r2SCAN run on Mg2Zn2S3Se (R3m) finished: formation energy from the elements = -1.27 eV per atom
HSE06 run on ZrK2Cs2Se4 (C222) finished: formation energy from the elements = -1.39 eV per atom
HSE06 run on ZrScNO2 (I212121) (remark: doubtful: two programs disagree under PBEsol) finished: formation energy from the elements = -2.84 eV per atom
r2SCAN run on ScYN2 (C2/m) finished: formation energy from the elements = -2.06 eV per atom
PBEsol run on SnCd3S3Te (Amm2) finished: formation energy from the elements = -0.40 eV per atom
PBEsol run on Fe2Zr2GeSb (I-42d), ferromagnetically ordered finished: formation energy from the elements = -0.39 eV per atom
OFR2 run on Ni2Cu2ScLa (P-3m1) (remark: doubtful: it includes the strain energy of another functional's geometry) finished: formation energy from the elements = -0.27 eV per atom
PBEsol run on Ag3AuCa (I4mm) finished: formation energy from the elements = -0.23 eV per atom